Task: estimate the PBE+D3(BJ) result for an isolated sheet of cadmium chloride CdCl2 (R-3m) (3-layer stack).
Answer: ionization potential (IP) 7.96 eV

Task: estimate the PW91 result for a (100)-oriented surface of lanthanum nickel germanide LaNi2Ge2 (I4/mmm) (thickness t = 8.3 Å).
Answer: mean density of states in a window of roughly ±0.2 eV centred on EF 0.673 states/eV per atom

Task: estimate the rev-vdW-DF2 result for a (10-10)-oriented surface of Cu-Zn compound CuZn (R-3m) (thickness t = 6.0 Å).
Answer: work function 4.65 eV

Task: estimate the MACE-MPA-0 (machine-learned potential) result for a neutral Sr vacancy defect (Vac_{Sr}) in Sr-Pt-Cd compound Sr2Pt5Cd5 (Amm2) (pure-element reservoirs, 36-atom supercell).
Answer: formation energy E_f 2.52 eV

Experiment gives WN (phase not stated) a work function of 5 eV.
Q: What does r²SCAN give for a hexagonal WN(11-20) slab (P-6m2) (thickness t = 10.0 Å)?
A: The work function is 4.48 eV.

Experiment gives ZnO (P63mc) an electron affinity of 4.3 eV.
Q: What does WC give for a rock salt ZnO(001) slab (Fm-3m) (thickness t = 6.4 Å)?
A: The electron affinity is 4.41 eV.

Task: estimate the WC result for an orthorhombic PdSi(001) slab (thickness t = 6.2 Å).
Answer: mean density of states in a window of roughly ±0.2 eV centred on EF 0.455 states/eV per atom

Measurements on Cu (Fm-3m) find a = 3.615 Å (fcc).
Task: estimate the LDA result for Cu.
Answer: unit cell dimension a 3.525 Å